{"compound": "amorphous indium gallium zinc oxide with an atomic ratio of In:Ga:Zn = 1:3:6", "system": "hydroxyl's H at interstitial H (charge +1)", "method": "r²SCAN", "remark": "such values missed their lab check, which had only other elements; a learned potential made the glass; some sites aren't minima in HSE06; some sites include a lasting rearrangement of the glass", "arithmetic mean of the ²H C_Q magnitudes at the 3 sites where the O carrying the H is bound to 1 In and 1 Zn [MHz]": 0.260, "arithmetic mean of the ²H C_Q magnitudes at the 6 sites where the O carrying the H is bound to 1 In and 2 Zn [MHz]": 0.218, "size of the quadrupole coupling C_Q of ²H, mean over the 8 sites where its O is bonded to 3 Zn [MHz]": 0.214}
{"compound": "a-Ga-Zn-O (cation ratio Ga:Zn = 1:5)", "system": "hydroxyl's H at interstitial H (charge -1; with two electrons trapped on metals)", "method": "r²SCAN", "remark": "such values missed their lab check, which had only other elements; a learned potential made the glass; some sites may ionize in a larger cell; most sites include a lasting rearrangement of the glass; most sites are probably less stable than at charge +1", "arithmetic mean of the ²H C_Q magnitudes at 30 sites [MHz]": 0.243, "lower end of the range of ²H C_Q magnitudes at 30 sites [MHz]": 0.156, "maximum magnitude of the ²H quadrupolar coupling constant C_Q over 30 sites [MHz]": 0.308, "standard deviation (1σ) of the magnitude of the ²H quadrupolar coupling constant C_Q over 30 sites [MHz]": 0.042, "arithmetic mean of the ²H C_Q magnitudes at the 5 sites where the O carrying the H is bound to 1 Ga and 1 Zn [MHz]": 0.241, "arithmetic mean of the ²H C_Q magnitudes at the 3 sites where the O carrying the H is bound to 1 Ga and 2 Zn [MHz]": 0.230}
{"compound": "amorphous In-Ga-Zn oxide (In:Ga:Zn = 1:1:2)", "system": "H on metal at an O vacancy holding one H (charge -1; with two electrons trapped on metals)", "method": "LAK on r2SCAN geometries", "remark": "such values missed their lab check, which had only other elements; a learned potential made the glass; most sites may ionize in a larger cell; some sites include a lasting rearrangement of the glass; most sites are probably less stable than at charge +1", "size of the quadrupole coupling C_Q of ²H, mean over the 7 sites where it's bonded to 2 Zn [MHz]": 0.054}